Simulation summary

Task: estimate the r2SCAN meta-GGA result for the (20-1) surface of Ba6AgO2 (space group C2/m).
Answer: work function 2.33 eV

Task: estimate the r2SCAN meta-GGA result for the (221) facet of MnFeCo2 (space group P4/mmm).
Answer: work function 4.15 eV

Q: What does r2SCAN meta-GGA give for the (100) facet of Sc3AuO (space group I4/mcm)?
A: The work function is 2.65 eV.

Q: What does DFT (PBEsol) give for the (10-3) surface of Pd3AgBi (space group P21/m)?
A: The work function is 4.69 eV.

Task: estimate the r2SCAN meta-GGA result for the (100) facet of La2CoIrO6 (space group P21/c).
Answer: work function 3.44 eV

Q: What does r2SCAN meta-GGA give for the (101) facet of alpha-Ta5Si3?
A: The work function is 4.15 eV.

Task: estimate the r2SCAN+rVV10 result for the (001) facet of PuBi2 (space group Cmcm).
Answer: work function 3.70 eV

Task: estimate the r2SCAN meta-GGA result for the (11-21) facet of Zr2N (space group P-31m).
Answer: work function 3.67 eV